crystal  case  functional  remark  result
bare Ir(111)  ordered monolayer of the phosphonic acid C11H25O4P (R-PO(OH)2 → RPO3H* + ½ H2, R = 11-hydroxyundecyl), 5.24 molecules per nm², 1 per cell  rev-vdW-DF2  not checked against measurements  φ (uncoated substrate) 5.79 eV
B at the Σ13 (431)[-111] symmetric tilt grain boundary in bcc W  0.98 solute atoms per nm²  r2SCAN  this method missed its lab check  min. E_seg, E(most stable segregation site) − E(most stable site in bulk W) -3.31 eV